Within transition-state theory on r2SCAN+rVV10, the reaction Zn-O + H2O → Zn-OH + H-O of one molecule with one Zn-O bond in a-ZnSnO$_{3}$ (for one 2 Å Zn–O bond chosen for a low-energy transition state, attacked Zn bonded to 4 O, leaving O bonded to 2 Zn and 1 Sn at 97° and 125° to that bond) (remark: not checked against measurements; a learned potential made the glass; other bonds change too; the search is unsure in glasses with a metal; includes the molecule's move from another atom, where it may react more easily; no tunnelling or back reaction) is found to have a log10 of the rate constant in s⁻¹ (once the molecule is beside the bond, 400 °C) of 9.4 and a log10 of the rate constant in s⁻¹ (once the molecule is beside the bond, 900 °C) of 10.8.